We ran PBEsol on BaLaH5 in C2/c and found that its orientationally averaged effective hole mass (harmonic average) is 0.708 m0.

We ran WC on CsKBi2O5 in P1 (remark: doubtful) and found that its orientationally averaged effective hole mass (harmonic average) is 1.229 m0.

When CsSrScI6 in P312 is calculated with PBEsol (remark: doubtful), the orientationally averaged effective hole mass (harmonic average) is 2.646 m0.

When Al4PAs3 in R3m is calculated with MS-PBEl, the orientationally averaged effective hole mass (harmonic average) is 0.308 m0.

When Ba3STe2 in P-3m1 is calculated with LDA, the orientationally averaged effective hole mass (harmonic average) is 0.399 m0, the Hill shear modulus is 21.54 GPa, the Hill Young's modulus E_H is 54.61 GPa, the stiffness matrix element C11 is 65.82 GPa and the stiffness matrix element C12 is 21.61 GPa.

When Li3Zr3Pd2PtGa3 in Imm2 is calculated with PBEsol (remark: doubtful), the orientationally averaged effective hole mass (harmonic average) is 0.835 m0.

When YGaAl3N5 in Imm2 is calculated with revTPSS, the orientationally averaged effective hole mass (harmonic average) is 1.196 m0.

When TlSeO3F in P21/m is calculated with r2SCAN+D3(BJ)-ATM, the orientationally averaged effective hole mass (harmonic average) is 1.559 m0 and the maximum zone-centre vibrational frequency of the computational cell is 828.2 cm⁻¹.

We ran optB88-vdW on GaSbSe4 in P-42c and found that its orientationally averaged effective hole mass (harmonic average) is 0.578 m0, its Hill shear modulus is 5.46 GPa, its Hill Young's modulus E_H is 14.65 GPa, its stiffness matrix element C11 is 42.18 GPa and its stiffness matrix element C12 is 0.51 GPa.

When Rb2ZnCl2Br2 in I4/mmm is calculated with SCAN+rVV10 (remark: doubtful), the orientationally averaged effective hole mass (harmonic average) is 1.823 m0.

We ran r2SCAN on LiAgAl2Te3Se in Cm (remark: doubtful) and found that its orientationally averaged effective hole mass (harmonic average) is 0.608 m0.

We ran r2SCAN on SrPb2O2I2 in C2/m and found that its orientationally averaged effective hole mass (harmonic average) is 1.960 m0.

We ran r2SCAN+rVV10 on AlInSe4 in C2/m and found that its orientationally averaged effective hole mass (harmonic average) is 0.595 m0.

When Ba2Y2Ag2SeS5 in Cm is calculated with r2SCAN+SOC (remark: doubtful), the orientationally averaged effective hole mass (harmonic average) is 0.584 m0.

We ran SCAN+rVV10 on Cs2AcLaSe4 in P2/m (remark: doubtful) and found that its orientationally averaged effective hole mass (harmonic average) is 0.654 m0.

When antimony selenide iodide in P6_3mc is calculated with SCAN+rVV10, the orientationally averaged effective hole mass (harmonic average) is 0.823 m0.